Relaxed structures from a DFT study of CoCp(CO)2 adsorbed on GaN(0001), with NH2 on three in four of the top Ga atoms and NH3 on the rest

They can include metastable forms and reference structures, such as a clean host or a free molecule. Learned potentials proposed many of the starting structures, and made any amorphous part.

A slab (C7CoGa48H41N60O2), relaxed in r2SCAN+rVV10 with the first 57 atoms held:
159
Lattice="11.0056 0 0 -5.5028 9.5311 0 0 0 33" pbc="T T F"
H 1.828 0.011 5
H -0.904 1.588 5
H 1.828 3.165 5
H 7.331 3.188 5
H 4.598 4.766 5
H 7.33 6.342 5
H 1.827 6.365 5
H -0.904 7.942 5
H 1.828 9.52 5
N 7.339 0.003 6.02
N 4.586 1.588 5.954
N 10.085 1.588 6.02
N 1.836 3.18 6.02
N 7.339 3.174 6.02
N -0.917 4.766 5.954
N 4.582 4.766 6.02
N -3.667 6.357 6.02
N 1.836 6.351 6.02
N -0.921 7.942 6.02
N 4.586 7.943 5.954
N -3.667 9.528 6.02
Ga 3.708 0.068 6.603
Ga 0.917 1.588 6.64
Ga 6.341 1.589 6.604
Ga 3.708 3.109 6.603
Ga -1.795 3.245 6.604
Ga 0.839 4.766 6.603
Ga 6.42 4.766 6.64
Ga -1.795 6.286 6.603
Ga 3.708 6.422 6.603
Ga 0.917 7.943 6.64
Ga 6.342 7.943 6.603
Ga 3.708 9.463 6.604
N 3.668 0 8.56
N 9.171 0 8.56
N 0.917 1.589 8.56
N 6.42 1.589 8.56
N -1.834 3.177 8.56
N 3.668 3.177 8.56
N 0.917 4.766 8.56
N 6.42 4.766 8.56
N -1.834 6.354 8.56
N 3.668 6.354 8.56
N -4.586 7.943 8.56
N 0.917 7.943 8.56
Ga 1.834 0 9.198
Ga 7.337 0 9.198
Ga -0.917 1.589 9.198
Ga 4.586 1.589 9.198
Ga 1.834 3.177 9.198
Ga 7.337 3.177 9.198
Ga -0.917 4.766 9.198
Ga 4.586 4.766 9.198
Ga -3.668 6.354 9.198
Ga 1.834 6.354 9.198
Ga -0.917 7.943 9.198
Ga 4.586 7.943 9.198
N 1.835 0.003 11.145
N -0.912 1.585 11.138
N 4.586 1.587 11.147
N 1.831 3.171 11.136
N 7.337 3.183 11.137
N -0.919 4.767 11.146
N 4.592 4.764 11.137
N 1.833 6.361 11.136
N 7.332 6.354 11.144
N -0.914 7.942 11.143
N 4.587 7.944 11.147
N 1.83 9.529 11.138
Ga 9.164 0.004 11.784
Ga 0.917 1.587 11.805
Ga 6.427 1.592 11.783
Ga 3.665 3.182 11.778
Ga 9.171 3.168 11.779
Ga 0.925 4.766 11.773
Ga 6.421 4.765 11.804
Ga 3.667 6.349 11.778
Ga -1.841 6.359 11.787
Ga -4.582 7.947 11.794
Ga 0.917 7.944 11.803
Ga -1.834 9.527 11.791
N 9.156 0.004 13.726
N 0.918 1.586 13.745
N 6.432 1.599 13.725
N 3.661 3.185 13.718
N 9.175 3.162 13.721
N 0.93 4.766 13.709
N 6.423 4.766 13.743
N 3.666 6.345 13.715
N -1.846 6.355 13.738
N 0.917 7.944 13.742
N -4.584 7.954 13.748
N -1.827 9.526 13.744
Ga 4.591 1.601 14.286
Ga -0.908 4.761 14.267
Ga 4.571 7.94 14.291
Ga 1.845 0.013 14.411
Ga 7.324 0 14.403
Ga 10.093 1.576 14.398
Ga 1.83 3.179 14.393
Ga 7.348 3.188 14.397
Ga 4.586 4.762 14.395
Ga 1.837 6.354 14.391
Ga 7.321 6.356 14.406
Ga -0.909 7.93 14.403
N -0.852 4.663 16.249
N 7.181 0.083 16.316
N 1.978 0.167 16.312
N 10.098 1.422 16.313
N 4.639 1.688 16.279
N 1.738 3.193 16.314
N 7.475 3.254 16.32
N 4.616 4.668 16.309
N 1.905 6.419 16.301
N 7.126 6.384 16.306
N -0.851 7.736 16.301
N 4.458 7.936 16.284
H 4.681 2.691 16.544
H -0.006 4.12 16.504
H 3.563 7.474 16.543
H 5.482 1.175 16.59
H 3.781 1.268 16.648
H 1.853 2.21 16.58
H -1.712 4.183 16.555
H 5.414 5.246 16.586
H 1.014 6.829 16.591
H 4.482 8.919 16.6
H 8.051 0.434 16.711
H -0.073 1.871 16.682
H 9.338 1.98 16.695
H 7.329 2.312 16.678
H 2.573 3.635 16.69
H 6.673 3.766 16.678
H 3.821 5.171 16.695
H 1.867 5.482 16.693
H -0.786 5.598 16.66
H -3.672 7.281 16.726
H 5.241 7.401 16.665
H -1.745 7.468 16.695
H 1.61 8.678 16.705
H -2.878 9.039 16.728
H 1.106 0.101 16.825
H 7.639 5.679 16.824
H -0.502 8.528 16.829
H 8.733 3.547 18.599
H 0.429 3.558 18.706
O -2.958 7.722 19.145
O 1.112 7.665 19.291
C -1.657 3.832 19.441
C -2.172 6.924 19.425
C -0.252 3.838 19.499
C 0.282 6.895 19.497
Co -0.974 5.776 19.839
C -2.147 4.323 20.702
C 0.129 4.327 20.799
H 7.818 4.458 20.954
H 1.145 4.469 21.137
C -1.042 4.587 21.555
H -1.086 4.957 22.566

A slab (C7CoGa48H41N60O2), relaxed in r2SCAN+rVV10 with the first 57 atoms held:
159
Lattice="11.0056 0 0 -5.5028 9.5311 0 0 0 33" pbc="T T F"
H 1.828 0.011 5
H -0.904 1.588 5
H 1.828 3.165 5
H 7.331 3.188 5
H 4.598 4.766 5
H 7.33 6.342 5
H 1.827 6.365 5
H -0.904 7.942 5
H 1.828 9.52 5
N 7.339 0.003 6.02
N 4.586 1.588 5.954
N 10.085 1.588 6.02
N 1.836 3.18 6.02
N 7.339 3.174 6.02
N -0.917 4.766 5.954
N 4.582 4.766 6.02
N -3.667 6.357 6.02
N 1.836 6.351 6.02
N -0.921 7.942 6.02
N 4.586 7.943 5.954
N -3.667 9.528 6.02
Ga 3.708 0.068 6.603
Ga 0.917 1.588 6.64
Ga 6.341 1.589 6.604
Ga 3.708 3.109 6.603
Ga -1.795 3.245 6.604
Ga 0.839 4.766 6.603
Ga 6.42 4.766 6.64
Ga -1.795 6.286 6.603
Ga 3.708 6.422 6.603
Ga 0.917 7.943 6.64
Ga 6.342 7.943 6.603
Ga 3.708 9.463 6.604
N 3.668 0 8.56
N 9.171 0 8.56
N 0.917 1.589 8.56
N 6.42 1.589 8.56
N -1.834 3.177 8.56
N 3.668 3.177 8.56
N 0.917 4.766 8.56
N 6.42 4.766 8.56
N -1.834 6.354 8.56
N 3.668 6.354 8.56
N -4.586 7.943 8.56
N 0.917 7.943 8.56
Ga 1.834 0 9.198
Ga 7.337 0 9.198
Ga -0.917 1.589 9.198
Ga 4.586 1.589 9.198
Ga 1.834 3.177 9.198
Ga 7.337 3.177 9.198
Ga -0.917 4.766 9.198
Ga 4.586 4.766 9.198
Ga -3.668 6.354 9.198
Ga 1.834 6.354 9.198
Ga -0.917 7.943 9.198
Ga 4.586 7.943 9.198
N 1.835 0.003 11.145
N -0.912 1.585 11.138
N 4.586 1.587 11.147
N 1.831 3.171 11.136
N 7.336 3.183 11.137
N -0.919 4.767 11.146
N 4.592 4.764 11.137
N 1.833 6.361 11.136
N 7.332 6.354 11.144
N -0.915 7.941 11.143
N 4.587 7.944 11.147
N 1.83 9.529 11.138
Ga 9.164 0.004 11.784
Ga 0.917 1.587 11.805
Ga 6.427 1.592 11.783
Ga 3.664 3.182 11.778
Ga 9.17 3.168 11.779
Ga 0.925 4.766 11.773
Ga 6.421 4.765 11.804
Ga 3.667 6.349 11.778
Ga -1.841 6.359 11.787
Ga -4.582 7.947 11.794
Ga 0.917 7.944 11.803
Ga -1.834 9.527 11.791
N 9.156 0.004 13.726
N 0.917 1.585 13.745
N 6.432 1.599 13.725
N 3.661 3.185 13.718
N 9.174 3.162 13.721
N 0.929 4.766 13.709
N 6.422 4.766 13.744
N 3.666 6.345 13.715
N -1.847 6.355 13.738
N 0.916 7.944 13.742
N -4.585 7.953 13.748
N -1.827 9.526 13.744
Ga 4.591 1.601 14.286
Ga -0.909 4.761 14.267
Ga 4.571 7.94 14.291
Ga 1.845 0.013 14.411
Ga 7.323 0 14.403
Ga 10.093 1.576 14.398
Ga 1.829 3.179 14.393
Ga 7.347 3.188 14.397
Ga 4.585 4.762 14.395
Ga 1.837 6.354 14.391
Ga 7.321 6.356 14.406
Ga -0.909 7.93 14.403
N -0.854 4.663 16.249
N 7.181 0.083 16.316
N 1.978 0.166 16.312
N 10.098 1.422 16.313
N 4.638 1.688 16.279
N 1.737 3.192 16.314
N 7.474 3.254 16.32
N 4.615 4.668 16.309
N 1.904 6.419 16.301
N 7.125 6.384 16.306
N -0.852 7.736 16.301
N 4.457 7.936 16.283
H 4.68 2.691 16.544
H -0.007 4.12 16.503
H 3.562 7.474 16.542
H 5.481 1.176 16.59
H 3.781 1.268 16.648
H 1.853 2.21 16.58
H -1.713 4.182 16.556
H 5.413 5.246 16.586
H 1.013 6.83 16.59
H 4.481 8.919 16.599
H 8.05 0.433 16.711
H -0.073 1.87 16.681
H 9.339 1.98 16.696
H 7.329 2.312 16.678
H 2.571 3.635 16.691
H 6.671 3.766 16.677
H 3.82 5.171 16.695
H 1.867 5.482 16.693
H -0.787 5.598 16.66
H -3.673 7.281 16.727
H 5.24 7.401 16.664
H -1.746 7.468 16.694
H 1.609 8.678 16.705
H -2.878 9.039 16.728
H 1.105 0.101 16.825
H 7.637 5.678 16.824
H -0.504 8.528 16.829
H 8.706 3.556 18.619
H 0.403 3.536 18.684
O -2.937 7.721 19.14
O 1.13 7.657 19.295
C -2.153 6.921 19.421
C -1.668 3.834 19.452
C -0.263 3.824 19.486
C 0.3 6.887 19.499
Co -0.96 5.77 19.838
C -2.133 4.329 20.721
C 0.144 4.311 20.779
H 7.838 4.476 20.99
H 1.166 4.442 21.099
C -1.013 4.583 21.555
H -1.037 4.954 22.566

A slab (C7CoGa48H41N60O2), relaxed in r2SCAN+rVV10 with the first 57 atoms held:
159
Lattice="11.0056 0 0 -5.5028 9.5311 0 0 0 33" pbc="T T F"
H 1.828 0.011 5
H -0.904 1.588 5
H 1.828 3.165 5
H 7.331 3.188 5
H 4.598 4.766 5
H 7.33 6.342 5
H 1.827 6.365 5
H -0.904 7.942 5
H 1.828 9.52 5
N 7.339 0.003 6.02
N 4.586 1.588 5.954
N 10.085 1.588 6.02
N 1.836 3.18 6.02
N 7.339 3.174 6.02
N -0.917 4.766 5.954
N 4.582 4.766 6.02
N -3.667 6.357 6.02
N 1.836 6.351 6.02
N -0.921 7.942 6.02
N 4.586 7.943 5.954
N -3.667 9.528 6.02
Ga 3.708 0.068 6.603
Ga 0.917 1.588 6.64
Ga 6.341 1.589 6.604
Ga 3.708 3.109 6.603
Ga -1.795 3.245 6.604
Ga 0.839 4.766 6.603
Ga 6.42 4.766 6.64
Ga -1.795 6.286 6.603
Ga 3.708 6.422 6.603
Ga 0.917 7.943 6.64
Ga 6.342 7.943 6.603
Ga 3.708 9.463 6.604
N 3.668 0 8.56
N 9.171 0 8.56
N 0.917 1.589 8.56
N 6.42 1.589 8.56
N -1.834 3.177 8.56
N 3.668 3.177 8.56
N 0.917 4.766 8.56
N 6.42 4.766 8.56
N -1.834 6.354 8.56
N 3.668 6.354 8.56
N -4.586 7.943 8.56
N 0.917 7.943 8.56
Ga 1.834 0 9.198
Ga 7.337 0 9.198
Ga -0.917 1.589 9.198
Ga 4.586 1.589 9.198
Ga 1.834 3.177 9.198
Ga 7.337 3.177 9.198
Ga -0.917 4.766 9.198
Ga 4.586 4.766 9.198
Ga -3.668 6.354 9.198
Ga 1.834 6.354 9.198
Ga -0.917 7.943 9.198
Ga 4.586 7.943 9.198
N 1.835 0.003 11.145
N -0.912 1.585 11.138
N 4.587 1.587 11.147
N 1.831 3.171 11.136
N 7.337 3.183 11.137
N -0.919 4.767 11.146
N 4.592 4.764 11.137
N 1.833 6.361 11.136
N 7.332 6.354 11.144
N -0.914 7.941 11.143
N 4.587 7.944 11.147
N 1.83 9.529 11.138
Ga 9.165 0.004 11.784
Ga 0.917 1.587 11.804
Ga 6.428 1.592 11.784
Ga 3.665 3.182 11.778
Ga 9.171 3.168 11.78
Ga 0.925 4.766 11.773
Ga 6.421 4.765 11.805
Ga 3.668 6.349 11.778
Ga -1.841 6.359 11.787
Ga -4.582 7.946 11.794
Ga 0.918 7.944 11.803
Ga -1.833 9.527 11.791
N 9.157 0.004 13.726
N 0.918 1.585 13.745
N 6.433 1.599 13.726
N 3.662 3.185 13.717
N 9.175 3.162 13.721
N 0.929 4.766 13.709
N 6.423 4.766 13.745
N 3.667 6.344 13.715
N -1.846 6.356 13.738
N 0.917 7.944 13.741
N -4.584 7.954 13.748
N -1.826 9.526 13.744
Ga 4.592 1.601 14.286
Ga -0.909 4.761 14.268
Ga 4.571 7.94 14.291
Ga 1.846 0.012 14.411
Ga 7.324 0 14.403
Ga 10.094 1.576 14.398
Ga 1.83 3.179 14.39
Ga 7.348 3.188 14.399
Ga 4.586 4.762 14.395
Ga 1.837 6.354 14.391
Ga 7.321 6.356 14.407
Ga -0.908 7.93 14.402
N -0.855 4.664 16.249
N 7.182 0.083 16.316
N 1.978 0.165 16.313
N 10.1 1.422 16.313
N 4.642 1.687 16.279
N 1.744 3.19 16.311
N 7.479 3.257 16.322
N 4.614 4.668 16.309
N 1.904 6.416 16.3
N 7.125 6.384 16.307
N -0.849 7.737 16.3
N 4.458 7.935 16.283
H 4.684 2.691 16.544
H -0.009 4.12 16.503
H 3.564 7.472 16.543
H 5.487 1.176 16.588
H 3.787 1.267 16.65
H 1.86 2.207 16.575
H -1.715 4.184 16.558
H 5.412 5.245 16.588
H 1.013 6.827 16.59
H 4.482 8.918 16.6
H 8.051 0.434 16.711
H -0.069 1.867 16.68
H 9.343 1.982 16.698
H 7.339 2.316 16.684
H 2.581 3.631 16.684
H 6.676 3.767 16.682
H 3.819 5.173 16.693
H 1.864 5.478 16.691
H -0.784 5.598 16.66
H -3.666 7.278 16.732
H 5.242 7.399 16.662
H -1.744 7.471 16.693
H 1.613 8.678 16.705
H -2.877 9.038 16.728
H 1.105 0.099 16.825
H 7.631 5.673 16.822
H -0.501 8.53 16.827
H 0.556 3.535 18.582
H 8.862 3.542 18.728
O -2.786 7.631 19.136
O 1.281 7.727 19.294
C -0.048 3.819 19.434
C -1.971 6.864 19.42
C -1.452 3.823 19.51
C 0.481 6.926 19.5
Co -0.733 5.761 19.84
C 0.452 4.313 20.688
C -1.823 4.308 20.816
H 1.494 4.454 20.929
H 8.171 4.444 21.164
C -0.645 4.573 21.556
H -0.59 4.944 22.566

A slab (C7CoGa48H41N60O2), relaxed in r2SCAN+rVV10 with the first 57 atoms held:
159
Lattice="11.0056 0 0 -5.5028 9.5311 0 0 0 33" pbc="T T F"
H 1.828 0.011 5
H -0.904 1.588 5
H 1.828 3.165 5
H 7.331 3.188 5
H 4.598 4.766 5
H 7.33 6.342 5
H 1.827 6.365 5
H -0.904 7.942 5
H 1.828 9.52 5
N 7.339 0.003 6.02
N 4.586 1.588 5.954
N 10.085 1.588 6.02
N 1.836 3.18 6.02
N 7.339 3.174 6.02
N -0.917 4.766 5.954
N 4.582 4.766 6.02
N -3.667 6.357 6.02
N 1.836 6.351 6.02
N -0.921 7.942 6.02
N 4.586 7.943 5.954
N -3.667 9.528 6.02
Ga 3.708 0.068 6.603
Ga 0.917 1.588 6.64
Ga 6.341 1.589 6.604
Ga 3.708 3.109 6.603
Ga -1.795 3.245 6.604
Ga 0.839 4.766 6.603
Ga 6.42 4.766 6.64
Ga -1.795 6.286 6.603
Ga 3.708 6.422 6.603
Ga 0.917 7.943 6.64
Ga 6.342 7.943 6.603
Ga 3.708 9.463 6.604
N 3.668 0 8.56
N 9.171 0 8.56
N 0.917 1.589 8.56
N 6.42 1.589 8.56
N -1.834 3.177 8.56
N 3.668 3.177 8.56
N 0.917 4.766 8.56
N 6.42 4.766 8.56
N -1.834 6.354 8.56
N 3.668 6.354 8.56
N -4.586 7.943 8.56
N 0.917 7.943 8.56
Ga 1.834 0 9.198
Ga 7.337 0 9.198
Ga -0.917 1.589 9.198
Ga 4.586 1.589 9.198
Ga 1.834 3.177 9.198
Ga 7.337 3.177 9.198
Ga -0.917 4.766 9.198
Ga 4.586 4.766 9.198
Ga -3.668 6.354 9.198
Ga 1.834 6.354 9.198
Ga -0.917 7.943 9.198
Ga 4.586 7.943 9.198
N 1.836 0.005 11.143
N -0.913 1.587 11.137
N 4.587 1.587 11.146
N 1.83 3.173 11.137
N 7.338 3.183 11.138
N -0.919 4.766 11.148
N 4.593 4.764 11.136
N 1.83 6.36 11.136
N 7.335 6.353 11.144
N -0.915 7.94 11.144
N 4.586 7.944 11.146
N 1.828 9.528 11.137
Ga 9.163 0.006 11.779
Ga 0.916 1.589 11.802
Ga 6.427 1.593 11.783
Ga 3.665 3.182 11.777
Ga 9.171 3.17 11.785
Ga 0.922 4.767 11.78
Ga 6.421 4.766 11.804
Ga 3.665 6.347 11.774
Ga -1.839 6.356 11.794
Ga -4.58 7.947 11.786
Ga 0.916 7.944 11.805
Ga -1.831 9.526 11.791
N 9.155 0.007 13.721
N 0.916 1.589 13.74
N 6.432 1.6 13.723
N 3.662 3.185 13.715
N 9.176 3.162 13.728
N 0.926 4.768 13.719
N 6.422 4.768 13.743
N 3.663 6.343 13.711
N -1.844 6.351 13.748
N 0.915 7.944 13.745
N -4.584 7.955 13.738
N -1.823 9.525 13.743
Ga 4.592 1.602 14.289
Ga -0.91 4.755 14.293
Ga 4.571 7.94 14.268
Ga 1.844 0.015 14.396
Ga 7.323 0.003 14.4
Ga 10.094 1.574 14.398
Ga 1.832 3.179 14.394
Ga 7.345 3.188 14.401
Ga 4.585 4.762 14.392
Ga 1.837 6.356 14.395
Ga 7.319 6.359 14.404
Ga -0.91 7.929 14.41
N 7.19 0.077 16.313
N 1.99 0.165 16.292
N 10.112 1.417 16.321
N 4.649 1.701 16.276
N 1.737 3.187 16.309
N 7.478 3.269 16.315
N -0.854 4.662 16.284
N 4.612 4.678 16.308
N 1.909 6.426 16.31
N 7.111 6.398 16.304
N -0.847 7.737 16.313
N 4.47 7.939 16.258
H 4.691 2.704 16.539
H -0.009 4.118 16.545
H 3.58 7.471 16.524
H 5.488 1.193 16.597
H 1.858 2.206 16.579
H -1.718 4.193 16.604
H 5.406 5.262 16.582
H 1.012 6.832 16.593
H 5.27 7.412 16.618
H 4.49 8.928 16.558
H 8.054 0.443 16.704
H 3.799 1.287 16.665
H -0.056 1.882 16.663
H 9.358 1.985 16.703
H 7.363 2.336 16.701
H 2.558 3.638 16.702
H 6.677 3.773 16.686
H 3.81 5.176 16.685
H 1.867 5.487 16.695
H -0.782 5.605 16.671
H -3.658 7.284 16.733
H -1.739 7.469 16.711
H 1.64 8.665 16.688
H -2.842 9.044 16.681
H 1.131 0.058 16.819
H 7.601 5.671 16.813
H -0.5 8.534 16.835
H 10.666 0.106 18.599
H 4.903 6.968 18.959
O 4.016 0.37 19.147
O -2.192 5.837 19.15
C -2.794 6.78 19.424
C -2.374 9.22 19.42
C 5.45 9.065 19.47
C 5.306 7.68 19.663
Co -3.677 8.19 19.839
C 0.57 0.066 20.649
H 0.839 1.101 20.795
C 5.818 7.355 20.971
H 5.859 6.364 21.394
C -4.748 8.547 21.594
H -4.315 8.637 22.576

A slab (C7CoGa48H41N60O2), relaxed in r2SCAN+rVV10 with the first 57 atoms held:
159
Lattice="11.0056 0 0 -5.5028 9.5311 0 0 0 33" pbc="T T F"
H 1.828 0.011 5
H -0.904 1.588 5
H 1.828 3.165 5
H 7.331 3.188 5
H 4.598 4.766 5
H 7.33 6.342 5
H 1.827 6.365 5
H -0.904 7.942 5
H 1.828 9.52 5
N 7.339 0.003 6.02
N 4.586 1.588 5.954
N 10.085 1.588 6.02
N 1.836 3.18 6.02
N 7.339 3.174 6.02
N -0.917 4.766 5.954
N 4.582 4.766 6.02
N -3.667 6.357 6.02
N 1.836 6.351 6.02
N -0.921 7.942 6.02
N 4.586 7.943 5.954
N -3.667 9.528 6.02
Ga 3.708 0.068 6.603
Ga 0.917 1.588 6.64
Ga 6.341 1.589 6.604
Ga 3.708 3.109 6.603
Ga -1.795 3.245 6.604
Ga 0.839 4.766 6.603
Ga 6.42 4.766 6.64
Ga -1.795 6.286 6.603
Ga 3.708 6.422 6.603
Ga 0.917 7.943 6.64
Ga 6.342 7.943 6.603
Ga 3.708 9.463 6.604
N 3.668 0 8.56
N 9.171 0 8.56
N 0.917 1.589 8.56
N 6.42 1.589 8.56
N -1.834 3.177 8.56
N 3.668 3.177 8.56
N 0.917 4.766 8.56
N 6.42 4.766 8.56
N -1.834 6.354 8.56
N 3.668 6.354 8.56
N -4.586 7.943 8.56
N 0.917 7.943 8.56
Ga 1.834 0 9.198
Ga 7.337 0 9.198
Ga -0.917 1.589 9.198
Ga 4.586 1.589 9.198
Ga 1.834 3.177 9.198
Ga 7.337 3.177 9.198
Ga -0.917 4.766 9.198
Ga 4.586 4.766 9.198
Ga -3.668 6.354 9.198
Ga 1.834 6.354 9.198
Ga -0.917 7.943 9.198
Ga 4.586 7.943 9.198
N 1.832 0.006 11.144
N -0.907 1.586 11.138
N 4.583 1.593 11.146
N 1.83 3.176 11.146
N 7.338 3.182 11.135
N 4.59 4.758 11.142
N 7.338 6.35 11.138
N 1.829 6.356 11.14
N -0.915 7.941 11.138
N 4.582 7.939 11.139
N 1.832 9.529 11.133
N -0.917 4.767 11.153
Ga 9.168 0.002 11.777
Ga 0.918 1.592 11.808
Ga 6.426 1.591 11.775
Ga 3.662 3.18 11.792
Ga 9.171 3.167 11.78
Ga 0.921 4.769 11.793
Ga 6.423 4.766 11.803
Ga 3.666 6.345 11.78
Ga -1.838 6.362 11.794
Ga 0.916 7.946 11.799
Ga 6.42 7.938 11.776
Ga -1.831 9.527 11.782
N 9.168 0.005 13.713
N 6.426 1.595 13.71
N 9.174 3.157 13.719
N 6.424 4.765 13.737
N 3.666 6.336 13.715
N -1.841 6.362 13.75
N 6.415 7.937 13.713
N 0.915 7.951 13.728
N -1.827 9.524 13.722
N 0.925 1.596 13.766
N 3.65 3.175 13.755
N 0.924 4.764 13.753
Ga 4.593 1.579 14.293
Ga -0.926 4.76 14.287
Ga 4.575 7.936 14.283
Ga 7.334 0.003 14.389
Ga 10.089 1.576 14.408
Ga 1.831 3.182 14.393
Ga 7.339 3.178 14.383
Ga 4.592 4.763 14.405
Ga 1.842 6.374 14.405
Ga 7.318 6.355 14.416
Ga -0.908 7.937 14.412
Ga -3.663 9.517 14.364
N 7.259 0.118 16.3
N 10.142 1.396 16.308
N 4.734 1.672 16.275
N 7.474 3.251 16.295
O 1.784 3.554 16.314
N -1.022 4.575 16.259
N 4.699 4.586 16.286
N 7.163 6.385 16.32
N 1.944 6.618 16.273
N 4.518 7.929 16.267
N -0.987 8.094 16.308
N -3.548 9.486 16.254
H 5.613 1.185 16.536
H 4.787 2.687 16.506
H -1.929 4.08 16.468
H 3.613 7.477 16.526
H -2.686 8.963 16.472
H 8.136 0.525 16.622
H 6.618 3.682 16.644
H -0.229 4.016 16.572
H 1.043 6.932 16.621
H 5.322 7.389 16.613
H 4.536 8.912 16.585
H 0.063 1.575 16.68
H 7.453 2.316 16.69
H 5.327 5.289 16.665
H 7.439 5.501 16.737
H -3.236 7.085 16.73
H -0.229 8.645 16.697
H 1.813 8.696 16.657
H -4.315 8.992 16.691
H 3.953 1.255 16.773
H 9.525 2.027 16.808
H 3.82 4.687 16.784
H -0.988 5.428 16.803
H 2.134 5.777 16.816
H -1.06 7.277 16.897
H 1.982 1.226 17.224
C 1.96 3.311 17.601
N 2.013 2.026 17.938
O -0.286 5.972 18.705
C 0.706 5.351 18.788
H 4.62 6.038 18.785
H 2.067 1.829 18.923
H 4.73 3.353 18.885
Co 2.163 4.549 19.003
C 4.036 5.4 19.429
C 4.1 3.979 19.499
C 3.068 5.816 20.378
C 3.225 3.523 20.536
H 2.744 6.83 20.551
H 3.103 2.503 20.869
C 2.571 4.657 21.061
H 1.818 4.659 21.832

A slab (C7CoGa48H41N60O2), relaxed in r2SCAN+rVV10 with the first 57 atoms held:
159
Lattice="11.0056 0 0 -5.5028 9.5311 0 0 0 33" pbc="T T F"
H 1.828 0.011 5
H -0.904 1.588 5
H 1.828 3.165 5
H 7.331 3.188 5
H 4.598 4.766 5
H 7.33 6.342 5
H 1.827 6.365 5
H -0.904 7.942 5
H 1.828 9.52 5
N 7.339 0.003 6.02
N 4.586 1.588 5.954
N 10.085 1.588 6.02
N 1.836 3.18 6.02
N 7.339 3.174 6.02
N -0.917 4.766 5.954
N 4.582 4.766 6.02
N -3.667 6.357 6.02
N 1.836 6.351 6.02
N -0.921 7.942 6.02
N 4.586 7.943 5.954
N -3.667 9.528 6.02
Ga 3.708 0.068 6.603
Ga 0.917 1.588 6.64
Ga 6.341 1.589 6.604
Ga 3.708 3.109 6.603
Ga -1.795 3.245 6.604
Ga 0.839 4.766 6.603
Ga 6.42 4.766 6.64
Ga -1.795 6.286 6.603
Ga 3.708 6.422 6.603
Ga 0.917 7.943 6.64
Ga 6.342 7.943 6.603
Ga 3.708 9.463 6.604
N 3.668 0 8.56
N 9.171 0 8.56
N 0.917 1.589 8.56
N 6.42 1.589 8.56
N -1.834 3.177 8.56
N 3.668 3.177 8.56
N 0.917 4.766 8.56
N 6.42 4.766 8.56
N -1.834 6.354 8.56
N 3.668 6.354 8.56
N -4.586 7.943 8.56
N 0.917 7.943 8.56
Ga 1.834 0 9.198
Ga 7.337 0 9.198
Ga -0.917 1.589 9.198
Ga 4.586 1.589 9.198
Ga 1.834 3.177 9.198
Ga 7.337 3.177 9.198
Ga -0.917 4.766 9.198
Ga 4.586 4.766 9.198
Ga -3.668 6.354 9.198
Ga 1.834 6.354 9.198
Ga -0.917 7.943 9.198
Ga 4.586 7.943 9.198
N 1.835 0.003 11.145
N -0.912 1.585 11.138
N 4.586 1.587 11.147
N 1.831 3.171 11.136
N 7.336 3.183 11.137
N -0.919 4.767 11.146
N 4.592 4.764 11.137
N 1.833 6.361 11.136
N 7.332 6.354 11.144
N -0.915 7.942 11.143
N 4.587 7.944 11.147
N 1.83 9.529 11.138
Ga 9.164 0.004 11.784
Ga 0.917 1.587 11.805
Ga 6.427 1.592 11.783
Ga 3.664 3.182 11.778
Ga 9.17 3.168 11.779
Ga 0.925 4.766 11.773
Ga 6.421 4.766 11.804
Ga 3.667 6.349 11.778
Ga -1.841 6.359 11.787
Ga -4.582 7.947 11.794
Ga 0.917 7.944 11.803
Ga -1.834 9.527 11.791
N 9.156 0.004 13.726
N 0.917 1.586 13.745
N 6.432 1.599 13.725
N 3.66 3.185 13.718
N 9.174 3.163 13.721
N 0.929 4.766 13.709
N 6.422 4.766 13.743
N 3.666 6.345 13.715
N -1.847 6.355 13.738
N 0.916 7.944 13.742
N -4.585 7.954 13.748
N -1.827 9.526 13.744
Ga 4.591 1.601 14.286
Ga -0.909 4.761 14.268
Ga 4.571 7.941 14.291
Ga 1.844 0.013 14.411
Ga 7.323 0 14.403
Ga 10.092 1.576 14.398
Ga 1.829 3.18 14.393
Ga 7.347 3.188 14.396
Ga 4.585 4.763 14.395
Ga 1.837 6.354 14.391
Ga 7.321 6.356 14.406
Ga -0.91 7.93 14.403
N -0.853 4.663 16.25
N 7.18 0.084 16.317
N 1.978 0.167 16.311
N 10.097 1.423 16.314
N 4.637 1.688 16.279
N 1.734 3.193 16.314
N 7.472 3.254 16.319
N 4.615 4.668 16.309
N 1.905 6.421 16.3
N 7.125 6.385 16.306
N -0.852 7.736 16.301
N 4.457 7.937 16.284
H 4.679 2.692 16.544
H -0.005 4.121 16.504
H 3.562 7.474 16.542
H 5.48 1.176 16.59
H 3.78 1.269 16.647
H 1.851 2.211 16.581
H -1.712 4.182 16.557
H 5.413 5.248 16.586
H 1.013 6.831 16.59
H 4.481 8.92 16.599
H 8.05 0.434 16.711
H -0.074 1.871 16.681
H 9.338 1.981 16.697
H 7.327 2.312 16.677
H 2.567 3.637 16.693
H 6.668 3.766 16.674
H 3.82 5.171 16.695
H 1.868 5.485 16.694
H -0.788 5.598 16.66
H -3.673 7.284 16.724
H 5.24 7.402 16.665
H -1.746 7.468 16.694
H 1.61 8.678 16.705
H -2.877 9.041 16.728
H 1.106 0.102 16.826
H 7.64 5.682 16.825
H -0.504 8.528 16.829
H 8.636 3.589 18.597
H 0.33 3.531 18.72
O -2.956 7.777 19.135
O 1.111 7.625 19.299
C -1.752 3.861 19.443
C -2.189 6.962 19.419
C -0.348 3.83 19.508
C 0.263 6.875 19.502
Co -1.022 5.787 19.84
C -2.235 4.367 20.701
C 0.04 4.312 20.808
H 7.733 4.53 20.947
H 1.057 4.428 21.15
C -1.128 4.604 21.558
H -1.166 4.978 22.568
